Calculated properties

Calculations on the (110) surface plane of Ti4Cr2Ge5 (titanium chromium germanide) in Ibam, orthorhombic with r2SCAN yield a WF of 4.95 eV.
With r2SCAN, we obtain for the (111) surface plane of Heusler Pd2TiSn in Fm-3m, cubic a WF of 4.77 eV.
With r2SCAN, we obtain for the (112) surface plane of Ta2V4InSn intermetallic in P4/mmm, tetragonal a WF of 4.63 eV.
Calculations on the (511) surface plane of Nb6BiSb (niobium bismuth antimonide) in Fmmm, orthorhombic with r2SCAN yield a WF of 4.04 eV.
With r2SCAN, we obtain for the (10-12) surface plane of Cr2Zn intermetallic in P-3m1, trigonal a WF of 3.78 eV.
Calculations on the (20-21) surface plane of HfTa2Co9 intermetallic in P-3m1, trigonal with r2SCAN yield a WF of 4.91 eV.
With r2SCAN, we obtain for the (010) surface plane of Li2CdSnGe (lithium cadmium tin germanide) in Imma, orthorhombic a WF of 3.58 eV.
With r2SCAN, we obtain for the (112) surface of MgFe2Ir4Al in P4/mmm a WF of 4.81 eV.
Calculations on the (110) surface of LuRu in Pm-3m with r2SCAN yield a WF of 3.96 eV.
With r2SCAN, we obtain for the (103) surface of Fe2Ni in I4/mmm a WF of 4.82 eV.
Calculations on the (112) surface plane of Fe3Pt4Cu intermetallic in P4/mmm, tetragonal with r2SCAN yield a WF of 5.02 eV.
Calculations on the (010) surface plane of Co4Be3Ga2 intermetallic in P4/mmm, tetragonal with r2SCAN yield a WF of 4.26 eV.
With r2SCAN, we obtain for the (10-1) surface plane of ZrWN2 (zirconium tungsten nitride) in P21/m, monoclinic a WF of 2.75 eV.
Calculations on the (101) surface plane of NiPt intermetallic in Pmma, orthorhombic with r2SCAN yield a WF of 4.71 eV.
Calculations on the (103) surface plane of Nb4V12BeSiB8 in P4/mcc, tetragonal with r2SCAN yield a WF of 4.27 eV.
Calculations on the (112) surface of MnFe in Imma with r2SCAN yield a WF of 4.50 eV.
Calculations on the (11-20) surface plane of FeCuGa intermetallic in P63/mmc, hexagonal with r2SCAN yield a WF of 4.75 eV.
With r2SCAN, we obtain for the (112) surface of HoRuB2 in Pnma a WF of 3.75 eV.
With r2SCAN, we obtain for the (210) surface of Co3Si5 in I4/m a WF of 5.00 eV.
Calculations on the (11-1) surface plane of BiInS2 (bismuth indium sulfide) in P21/m, monoclinic with r²SCAN+rVV10 yield a WF of 4.54 eV.
Calculations on the (101) surface of Hf5TiN5 in C2/m with r2SCAN yield a WF of 2.68 eV.
Calculations on the (100) surface plane of Mn2FeRu intermetallic in I4/mmm, tetragonal with r2SCAN yield a WF of 4.20 eV.
With r2SCAN, we obtain for the (110) surface plane of Sc2RhSb (scandium rhodium antimonide) in Fm-3m, cubic a WF of 3.88 eV.
With r2SCAN, we obtain for the (20-1) surface of Zr4NiSi4 in C2/m (no spin) a WF of 3.09 eV.